Calculated properties

Within HSE06 ΔSCF on r2SCAN+rVV10 geometries, a surface Hf atom (bonded to 5 O and N, and to O of the adsorbate; 1.2 Å below the adsorbate-free surface's top heavy atom) beside intact adsorbed iPrOH on amino-functionalized (001) facet of monoclinic-phase HfO2, carrying 3.8 NH2 bridges and 3.8 OH bridges per nm² (at a coverage of 0.95/nm²) (remark: its lab check passed, but had no case like this; the surface is metastable, as it has a lower form; less sure for a transition metal in a compound) is found to have a ΔEB(Hf 4f7/2) relative to the substrate line of -0.14 eV.
Within ωB97X-D3(BJ), gaseous Ni(OH)(hfac)⁺ (doublet, cation of: (hexafluoroacetylacetonato)(hydroxo)nickel) (remark: a ground state's spin is unsure) is found to have a zero point energy (ZPE) of 2.157 eV.
Within DFT (PBEsol), Ti on the Co site at the CSL interface between Si-terminated CoSi2(111) and Si-terminated 3C-SiC(111) (areal solute density 1/1.10 nm⁻², commensurate 9:13 surface cells, θ = 13.9°, ε(SiC) = 1.5%, 1.5%) (remark: the same calculation in r2SCAN missed its lab check; an idealized interface, with no sites tried inside the SiC; may depend strongly on the coverage; includes a transfer of charge that parted faces wouldn't have) is found to have a Rice-Wang change in cleavage work per impurity atom (negative when embrittling), impurity left on the SiC side of the cleaved interface of 0.89 eV.
Within PBEsol + Landauer transport, Ti at the Σ17 symmetric tilt GB in fcc Cu with boundary plane (410) and tilt axis [001] (solute in place of Cu, solute density per area 1.26 nm⁻²) (remark: the same calculation in r2SCAN missed its lab check on pure metals' clean boundaries; what a magnetic solute adds depends strongly on the functional; the functionals differ on the solute's moment; may not be converged; its magnetic state is unsure) is found to have a segregation-induced change in GB specific resistance of 0.165 fΩ m², a specific resistance (resistance × area) of 0.293 fΩ m², an average reflection probability R of 25.0 % and a ballistic Landauer conductance per unit area of 0.8538 ×10¹⁵ S/m².
Within HSE06 on r2SCAN geometries, an O atom (bonded to 3 In and 1 Zn; 2.74 Å from the defect) at interstitial H (charge -1; as a hydroxyl; nearest metals Zn at 2.2 Å, Zn at 2.4 Å, Zn at 2.5 Å, In at 2.7 Å and In at 2.7 Å) in amorphous InZnO_x (In/Zn = 1/2) (remark: such values missed their lab check; a learned potential made the glass; metals trap two of the electrons, and in HSE06 such forms are almost never as stable as charge +1; includes a lasting rearrangement of the glass) is found to have a ¹⁷O NMR quadrupolar coupling parameter C_Q of 2.73 MHz.
gaseous TaCl2(OH) (name: dichloro(hydroxo)tantalum) was studied in r2SCAN-D4//ωB97X-D3(BJ) (remark: not checked against measurements; a ground state's spin is unsure), where its EA_ad (rearranged anion structure) equals 0.87 eV.
Within optB88-vdW//rev-vdW-DF2, formation of cyclo[C(CHO)CHCHCHCH]* and H* from cyclo[C(CH2O)CHCHCHCH]* on the Pt(111) facet (remark: the same calculation in rev-vdW-DF2 missed its lab check) is found to have an intrinsic activation energy of the surface step, from the adsorbed reactant of 0.40 eV.
CH2 adsorbed at 7.6 CH3 nm⁻² precoverage on the Ni-terminated δ-Ni2Si(100) surface (axes b<a<c) (slab cell with a surface area of 1.05 nm²) was studied in rev-vdW-DF2 (remark: this method missed its lab check on clean surfaces; the search may have missed a lower arrangement of the layer), where its E_f (vs. CH4(g), H2(g)) equals 1.88 eV and its coverage-induced change in adsorption energy from the clean surface (positive if weaker) equals 0.86 eV.
Au at an interstitial site in GaN (charge 0, spin 1/2, about C1 symmetry, nucleus: N with 4 Ga at 1.90 to 1.96 Å, 1.9 Å from the atom with the most spin) was studied in DD-PBE0 on HSE06 geometries, where its a_iso(¹⁴N) equals 26.8 MHz, its ¹⁴N anisotropic hyperfine constant b (A∥ = a + 2b) equals 3.53 MHz, its CQ(¹⁴N) equals -1.19 MHz and its integrated spin magnetization in the atom's Voronoi volume equals 0.071 electrons.
An O atom (neighbours Zn at 1.99 Å (which has 4 O), Zn at 2.02 Å (4 O), Zn at 2.02 Å (4 O), In at 2.21 Å (5 O); 2.44 Å from the defect) at an O vacancy (charge +2; the missing O was bonded to 2 In and 2 Zn; nearest metals Zn at 2.0 Å, In at 2.4 Å, Zn at 2.6 Å, In at 2.9 Å and Zn at 3.3 Å) in amorphous InZnO_x (In/Zn = 1/5) (broadening = 1 eV, energy calibrated to expt. ZnO peak) was studied in r2SCAN with a full core hole (remark: such values missed their lab check; a learned potential made the glass), where its X-ray absorption onset E_onset at the O K edge (0.25 Mb criterion) equals 531.15 eV, its intensity-weighted mean energy of the O K-edge absorption (528–548 eV) equals 538.55 eV, its photon energy of the 1st of 4 absorption maxima at the oxygen K edge equals 532.1 eV, its E_peak (O K-edge XAS, 2nd of 4 peaks) equals 534.7 eV, its energy of the 3rd of 4 peaks in the O K-edge XAS spectrum equals 539.2 eV and its O K-edge XAS peak position (4th of 4 peaks) equals 546.5 eV.
Within DFT (r2SCAN), an O atom (bonded to 3 Ga at 1.86 to 1.90 Å) (the higher in coupling of 2 such) in amorphous GaZnO_x (Ga/Zn = 2/1) (sample 6, generated by quenching, no defect introduced) (remark: such values missed their lab check; a learned potential made the glass) is found to have a ¹⁷O NMR quadrupolar coupling parameter C_Q of 6.27 MHz and an asymmetry ηQ of the quadrupole coupling tensor of 0.32.
Interstitial Ag in AlSb [F-43m] was studied in DD-RSH-CAM (remark: a lower state may be missing; a charge may not be stable; this method missed its lab check on levels), where its ZPL energy for hole capture by the 0 charge state equals 1.40 eV, its Franck–Condon shift for hole capture at charge 0 equals 0.09 eV, its emission peak energy for radiative hole capture in charge state 0 equals 1.32 eV and its photoluminescence linewidth at 300 K for recombination of a valence-band hole with the defect in charge state 0 equals 0.16 eV.
The etch step *AlF2 + *O + HF(g) + HF(g) → *AlF2-F + *O-H + HF(g) (HF splitting its H-F bond over AlF2 and O, with a second HF as the proton's relay) on Al2O3(0001) (α phase) with a fluorinated surface of 5.1 terminal and 5.1 bridging F per square nanometre (A_cell = 1.37 nm²) was studied in HSE06-D3(BJ)//r2SCAN+rVV10 (remark: not checked against measurements; a barrierless path may exist; a higher saddle may lie on the way; the molecule first splits at other atoms; the saddle covers only a later part of the step), where its activation energy from the adsorbed state equals 0.77 eV and its E(TS) − E(separated reactants) equals -0.62 eV.
the second intermediate in the aqueous cleavage of the Si-N bond of SiF2-NH in the ring SiF2NH(SiH2NH)3 (a cluster model of silicon nitride) by acid hydrolysis with H3O⁺ (3 further explicit waters, etchant at 1 mol/L, associative path; at this point: adduct) was studied in B3LYP-D4/C-PCM, where its Si(central)–N(leaving) bond length equals 1.858 Å, its interatomic distance between Si and O in the new bond equals 1.659 Å and its angle θ between the newly formed bond and the bond to the leaving group (LG) equals 116 deg.
The reaction In-O + H2S → In-SH + H-O of one molecule with one In-O bond in amorphous In2O3 (at one 2.1 Å bond picked as typical, with the attacked In bonded to 5 O, and the leaving O to 4 In at angles of 99°, 106° and 126° to the bond) was studied in rev-vdW-DF2 on r2SCAN+rVV10 geometries (remark: barely checked against measurements; a learned potential made the glass; other bonds change too; probably about 0.2 eV too low, to judge by coupled cluster on molecules; the search is unsure in glasses with a metal; includes a lasting rearrangement of the glass), where its energy of the transition state with respect to the separated reactants (free molecule and glass) equals 4.05 eV.
A Zn atom (neighbours O at 1.91, 1.93, 2.00 and 2.03 Å; nearest metal Ga at 2.84 Å; 2.54 Å from the defect) at an O vacancy (charge +2; the missing O was bonded to 3 Ga and 1 Zn; nearest metals Ga at 1.9 Å, Ga at 2.3 Å, Zn at 2.5 Å, Ga at 2.8 Å and Ga at 3.0 Å) in amorphous GaZnO_x (Ga/Zn = 5/1) was studied in LAK on r2SCAN geometries (remark: such values missed their lab check; a learned potential made the glass; includes a lasting rearrangement of the glass; the sign means little, as η is near 1), where its C_Q(⁶⁷Zn) equals 18.4 MHz and its asymmetry ηQ of the quadrupole coupling tensor equals 0.94.